compound; system; method; remark; result
α-cristobalite SiO₂(101) surface with a single-silanol density of 4.9 nm⁻²; "reaction O-H* + Ni(dmamp)2 → O-Ni(dmamp)* + Hdmamp (first ligand exchange; dmamp = 1-dimethylamino-2-methyl-2-propoxo), 1.63 nm² surface cell"; rev-vdW-DF2//r2SCAN+rVV10; not checked against measurements; "energy of adsorption before reaction, with negative values for bound states -1.65 eV; overall reaction energy, from separated reactants to separated products 0.38 eV; reaction energy from separated reactants to adsorbed products, before desorption -0.58 eV; energy needed to release the adsorbed product into the gas phase 0.95 eV"
Ge(110) with one H bonded to every outermost Ge atom; "etch step Cl2(g) → Cl (on a further H) + Cl (on the site's own Ge and its neighbour Ge), with the surface's Ge-Ge (the named bond) and Ge-Ge and Ge-H parted, which frees HCl (the first reaction of Cl2 near the Ge-Ge back bond of (*Ge)(*GeH)GeCl2; once the site has reacted with 1 HCl), 1.36 nm² surface cell"; RPBE//r2SCAN+rVV10; not checked against measurements; "energy of adsorption before the reaction step (negative if bound) 0.08 eV; energy of the product relative to the separated reactants -1.48 eV"